Computed values

Calculations on cubic CdMn₃S₄ (P4̄3m) with r²SCAN yield an elastic shear modulus of 18 GPa and a Young's modulus of 48 GPa.

With r²SCAN, we obtain for FeSiP (P4/nmm) an elastic shear modulus of 76 GPa and a Young's modulus of 196 GPa.

With r²SCAN, we obtain for orthorhombic LaFeO3 (Pnma) an elastic shear modulus of 81 GPa and a Young's modulus of 211 GPa. Experiment gives it a Young's modulus of 213 GPa (ceramic).

Calculations on rhombohedral Al₃CrO₆ (R32) with r2SCAN+U yield an elastic shear modulus of 151 GPa and a Young's modulus of 378 GPa.

Calculations on orthorhombic Pa₂AlC₂ (Pnma) with r²SCAN yield an elastic shear modulus of 60 GPa and a Young's modulus of 159 GPa.

Calculations on Al2SbAs (R3m) with r2SCAN+rVV10 yield an elastic shear modulus of 37 GPa and a Young's modulus of 94 GPa.

Calculations on SrFe4V2O12 (R-3) with r2SCAN+U yield an elastic shear modulus of 58 GPa and a Young's modulus of 152 GPa.

Calculations on monoclinic Al₂SiO₅ (C2) with r²SCAN yield an elastic shear modulus of 40 GPa and a Young's modulus of 101 GPa. Experimentally, Al2SiO5 (sillimanite, Pnma) has a shear modulus of 92.86 GPa (single crystal, 298 K, Hill average from single-crystal elastic constants, Brillouin scattering) and a Young's modulus of 235.9 GPa.

Calculations on trigonal Sb₂B₃N₃Te₃ (P321) with r2SCAN+rVV10 yield an elastic shear modulus of 28 GPa and a Young's modulus of 72 GPa.

Calculations on tetragonal Sc₁₆RuGa₆Al₉ (I4/mmm) with r²SCAN yield an elastic shear modulus of 43 GPa and a Young's modulus of 111 GPa.

Calculations on Mg2MoCr3C2 (P63/mmc) with r²SCAN yield an elastic shear modulus of 81 GPa and a Young's modulus of 191 GPa.

With r2SCAN+rVV10, we obtain for K2SiF6 (Fm-3m) an elastic shear modulus of 13 GPa and a Young's modulus of 35 GPa.